DFT results

Compound  System  Theory  Remark  Result
clean Mo(110)  ordered monolayer of the carboxylic acid C12H25NO2 (R-COOH → RCOO* + ½ H2, R = 11-aminoundecyl)  optB88-vdW on rev-vdW-DF2 geometries  not checked against measurements; a small difference, which magnifies errors; at one density or more, a carboxylate has bent over, and binds through its carbon too  energy change per molecule added on taking the packing density from 3.58 to 4.09 per nm² (negative if energy is released) -3.2 eV; energy change per molecule added on taking the packing density from 4.09 to 4.77 per nm² (negative if energy is released) -3.9 eV
clean AlN(10-10)  ordered monolayer of C6H6O (R-OH → RO* + H*, R = phenyl, H* on a surface anion)  r2SCAN+rVV10 on rev-vdW-DF2 geometries  not checked against measurements; a small difference, which magnifies errors  energy change per molecule added on taking the packing density from 2.59 to 3.24 per nm² (negative if energy is released) -4.2 eV; energy change per molecule added on taking the packing density from 3.24 to 4.32 per nm² (negative if energy is released) -2.5 eV
bare Ni(111)  ordered monolayer of the phosphonic acid C11H26NO3P (R-PO(OH)2 → RPO3H* + ½ H2, R = 11-aminoundecyl)  optB88-vdW on rev-vdW-DF2 geometries  not checked against measurements; a small difference, which magnifies errors  energy change per molecule added on taking the packing density from 3.21 to 3.85 per nm² (negative if energy is released) -2.6 eV; energy change per molecule added on taking the packing density from 3.85 to 4.81 per nm² (negative if energy is released) -3.3 eV
clean Re(0001)  ordered monolayer of the amine C6H7N (R-NH2 → RNH2*, R = phenyl)  r2SCAN+rVV10 on rev-vdW-DF2 geometries  not checked against measurements; a small difference, which magnifies errors; at one density or more, not every molecule is bonded to the surface  energy change per molecule added on taking the packing density from 4.36 to 5.08 per nm² (negative if energy is released) -0.1 eV
clean RuO2(110)  ordered monolayer of the sulfonic acid C4H10O3S (R-SO3H → RSO3* + H*, R = butyl, H* on a surface anion)  rev-vdW-DF2  not checked against measurements; r2SCAN+rVV10's magnetism here may be an artefact; a small difference, which magnifies errors; at one density or more, not every molecule is bonded to the surface; at one density or more, without spin, though the layer may be magnetic  energy change per molecule added on taking the packing density from 3.40 to 5.10 per nm² (negative if energy is released) -0.7 eV
adsorbate-free rutile-type GeO2(110)  ordered monolayer of the thiol C6H6S (R-SH → RS* + H*, R = phenyl, H* on a surface anion)  BEEF-vdW on rev-vdW-DF2 geometries  not checked against measurements; sensitive to the slab's thickness; a small difference, which magnifies errors  energy change per molecule added on taking the packing density from 2.80 to 3.74 per nm² (negative if energy is released) 0.6 eV
clean Rh(111)  ordered monolayer of the thiol C7H8S (R-SH → RS* + ½ H2, R = benzyl)  rev-vdW-DF2  not checked against measurements; a small difference, which magnifies errors  energy change per molecule added on taking the packing density from 3.22 to 4.02 per nm² (negative if energy is released) -2.2 eV; energy change per molecule added on taking the packing density from 4.02 to 4.60 per nm² (negative if energy is released) -0.9 eV
adsorbate-free rutile-type SnO2(110)  ordered monolayer of the carboxylic acid C12H24O3 (R-COOH → RCOO* + H*, R = 11-hydroxyundecyl, H* on a surface anion)  r2SCAN+rVV10 on rev-vdW-DF2 geometries  not checked against measurements; sensitive to the slab's thickness; a small difference, which magnifies errors  energy change per molecule added on taking the packing density from 2.33 to 3.11 per nm² (negative if energy is released) -2.9 eV
bare hexagonal La2O3(0001)  ordered monolayer of the thiol C8H18S (R-SH → RS* + H*, R = octyl, H* on a surface anion)  optB88-vdW on rev-vdW-DF2 geometries  not checked against measurements; a small difference, which magnifies errors; at one density or more, includes a rearrangement of the surface  energy change per molecule added on taking the packing density from 2.99 to 3.74 per nm² (negative if energy is released) -3.5 eV; energy change per molecule added on taking the packing density from 3.74 to 4.99 per nm² (negative if energy is released) 0.0 eV
H-passivated Ge(111) surface with one H per top-layer Ge  ordered monolayer of the alkene C6H12 (Ge-H* + R-CH=CH2 → Ge-CH2CH2R*, R = butyl)  rev-vdW-DF2  not checked against measurements; a small difference, which magnifies errors  energy change per molecule added on taking the packing density from 3.61 to 4.81 per nm² (negative if energy is released) -1.6 eV
clean Pd(111)  ordered monolayer of the phosphonic acid C8H19O3P (R-PO(OH)2 → RPO3H* + ½ H2, R = octyl)  optB88-vdW on rev-vdW-DF2 geometries  not checked against measurements; r2SCAN+rVV10's magnetism here may be an artefact; a small difference, which magnifies errors  energy change per molecule added on taking the packing density from 4.36 to 5.09 per nm² (negative if energy is released) -1.2 eV
clean Ag(111)  ordered monolayer of the alkyne C10H18 (R-C≡CH → RCC* + ½ H2, R = octyl)  rev-vdW-DF2  not checked against measurements; a small difference, which magnifies errors  energy change per molecule added on taking the packing density from 3.97 to 4.63 per nm² (negative if energy is released) -0.9 eV; energy change per molecule added on taking the packing density from 4.63 to 5.56 per nm² (negative if energy is released) -0.7 eV
bare Al(111)  ordered monolayer of the carboxylic acid C8H8O2 (R-COOH → RCOO* + ½ H2, R = benzyl)  optB88-vdW on rev-vdW-DF2 geometries  not checked against measurements; a thicker slab binds a little more weakly; a small difference, which magnifies errors  energy change per molecule added on taking the packing density from 3.63 to 4.15 per nm² (negative if energy is released) -1.2 eV; energy change per molecule added on taking the packing density from 4.15 to 4.84 per nm² (negative if energy is released) -2.1 eV
bare Ru(0001)  ordered monolayer of the carboxylic acid C12H25NO2 (R-COOH → RCOO* + ½ H2, R = 11-aminoundecyl)  rev-vdW-DF2  not checked against measurements; a small difference, which magnifies errors  energy change per molecule added on taking the packing density from 3.97 to 4.54 per nm² (negative if energy is released) -2.2 eV; energy change per molecule added on taking the packing density from 4.54 to 5.29 per nm² (negative if energy is released) -2.0 eV
hydroxylated wurtzite ZnO(0001), with 5.6 bridging OH per nm²  ordered monolayer of the aminosilane C10H17NSi (O-H* + R-SiMe2(NMe2) → O-SiMe2R* + HNMe2, R = phenyl)  optB88-vdW on rev-vdW-DF2 geometries  not checked against measurements; the polar slab has an unscreened field; a small difference, which magnifies errors; at one density or more, includes a rearrangement of the surface  energy change per molecule added on taking the packing density from 2.22 to 2.77 per nm² (negative if energy is released) -0.9 eV
clean TiC(100)  ordered monolayer of the carboxylic acid C13H26O2 (R-COOH → RCOO* + ½ H2, R = dodecyl)  rev-vdW-DF2  not checked against measurements; a small difference, which magnifies errors  energy change per molecule added on taking the packing density from 3.57 to 4.29 per nm² (negative if energy is released) -2.1 eV; energy change per molecule added on taking the packing density from 4.29 to 5.36 per nm² (negative if energy is released) -1.4 eV
bare α-Al2O3(0001)  ordered monolayer of the phosphonic acid C7H9O3P (R-PO(OH)2 → RPO3H* + H*, R = benzyl, H* on a surface anion)  optB88-vdW on rev-vdW-DF2 geometries  not checked against measurements; a small difference, which magnifies errors; at one density or more, protons moved, so the layer isn't quite the equation's product; at one density or more, the molecules pull a cation off the surface, and may etch it; at one density or more, includes a rearrangement of the surface  energy change per molecule added on taking the packing density from 3.41 to 5.11 per nm² (negative if energy is released) -2.6 eV
clean Pt(111)  ordered monolayer of the amine C4H11N (R-NH2 → RNH2*, R = butyl)  BEEF-vdW on rev-vdW-DF2 geometries  not checked against measurements; a small difference, which magnifies errors  energy change per molecule added on taking the packing density from 3.75 to 4.28 per nm² (negative if energy is released) -0.8 eV; energy change per molecule added on taking the packing density from 4.28 to 5.00 per nm² (negative if energy is released) -0.1 eV
clean Cu(100)  ordered monolayer of the phosphonic acid C12H11O3P (R-PO(OH)2 → RPO3H* + ½ H2, R = biphenyl-4-yl)  r2SCAN+rVV10 on rev-vdW-DF2 geometries  not checked against measurements; a small difference, which magnifies errors  energy change per molecule added on taking the packing density from 3.94 to 4.51 per nm² (negative if energy is released) -1.9 eV
adsorbate-free rutile-type TiO2(110)  ordered monolayer of the thiol C12H23F3S (R-SH → RS* + H*, R = 12,12,12-trifluorododecyl, H* on a surface anion)  rev-vdW-DF2  not checked against measurements; sensitive to the slab's thickness; a small difference, which magnifies errors; at one density or more, not every molecule is bonded to the surface; at one density or more, protons moved, so the layer isn't quite the equation's product  energy change per molecule added on taking the packing density from 3.49 to 3.92 per nm² (negative if energy is released) -1.2 eV
bare NiAl(110)  ordered monolayer of the amine C4H11N (R-NH2 → RNH2*, R = butyl)  r2SCAN+rVV10 on rev-vdW-DF2 geometries  not checked against measurements; a small difference, which magnifies errors  energy change per molecule added on taking the packing density from 3.46 to 4.33 per nm² (negative if energy is released) -0.6 eV